DFT results

| Formula | Space group | System | Method | Remark | E_f [eV per atom] |
|---|---|---|---|---|---|
| Ti₃Sn₂S₃Se₇ | P3m1 | - | MS0 | doubtful: it includes the strain energy of another functional's geometry | -0.9 |
| TaMo₃Se₇Te | P3m1 | - | r²SCAN+D3(BJ) | - | -0.7 |
| CaRuPb₂O₆ | R3 | 43% unlike-species pairs, R3 ordering | DFT (PBEsol) | - | -1.5 |
| Tl₂PdO₂ | Immm | - | MACE-MPA-0 (machine-learned potential) | - | -0.6 |
| La2AsN | P4/mmm | - | PBEsol+D3 | - | -1.2 |
| Cu4Ga2N | I41/amd | - | r2SCAN meta-GGA | - | 0.2 |
| Rh₂CoPb | I4/mmm | - | DFT (PBEsol) | - | 0.1 |
| Ni₂CoSi | F4̄3m | - | DFT-LDA | doubtful: it includes the strain energy of another functional's geometry | -0.4 |
| TaCoNi | Cmcm | - | BEEF-vdW | - | -0.2 |
| Ga₅Al₃PSb₇ | Pmm2 | - | vdW-DF2 | doubtful: it includes the strain energy of another functional's geometry | -0.2 |
| AuAsF6 | Fm-3m | - | r2SCAN meta-GGA | - | -1.8 |
| ThSi2-type BaGe₂ | - | - | SCAN | doubtful: it includes the strain energy of another functional's geometry | -0.6 |
| Ba₃Hg₄Ge₂ | C2/m | - | DFT-LDA | doubtful: it includes the strain energy of another functional's geometry | -0.6 |
| Cu₂ZnSiSSe₃ | Cc | - | r2SCAN meta-GGA | - | -0.5 |
| KO₂Cl | Cmcm | - | DFT-LDA | - | -1.2 |
| Sr3NiO4 | R-3c | - | GAM | doubtful: it includes the strain energy of another functional's geometry | -1.9 |
| TiPtGe | P4̄3m | - | DFT (PBEsol) | - | -0.6 |
| Ru₃Ge | P6₃/mmc | - | DFT (PBEsol) | - | 0.1 |
| AlWN₃ | Pmc2₁ | - | PET-MAD-S 1.6 (machine-learned potential) | - | -0.6 |
| MoRu4Co3 | Cmm2 | - | DFT (PBEsol) | - | 0.1 |
| CaLa₃Pt₂Si₂ | P1 | - | SevenNet-l3i5 (machine-learned potential) | - | -0.9 |
| W2B3 | Imm2 | - | r²SCAN-L | doubtful: it includes the strain energy of another functional's geometry | -0.3 |
| PbVS₃ | Cmc2₁ | magnetic ordering: ferromagnetic | HSE06 hybrid DFT | doubtful: it includes the strain energy of another functional's geometry | -0.8 |
| Pd₂AuTe₆ | P3̄1m | - | r²SCAN-L | doubtful: it includes the strain energy of another functional's geometry | -0.2 |
| LaYO₃ | Imma | - | DFT-LDA | doubtful: it includes the strain energy of another functional's geometry | -3.8 |
| CdBH₅ | C2/c | - | SevenNet-l3i5 (machine-learned potential) | - | 0.1 |
| BaHgGe | P6₃/mmc | - | DFT (PBEsol) | - | -0.6 |
| In₃GaAs₃Sb | Amm2 | - | DFT-LDA | - | -0.2 |
| YReNi4 | F-43m | - | r²SCAN+rVV10 | doubtful: it includes the strain energy of another functional's geometry | 0.0 |
| CaMn₂O₈ | P3̄m1 | - | rVV10 | - | -1.8 |
| CaSbO3 | C2/m | - | SevenNet-l3i5 (machine-learned potential) | - | -2.0 |
| CuInNiSn₂ | P3m1 | - | DFT-LDA | doubtful: it includes the strain energy of another functional's geometry | 0.0 |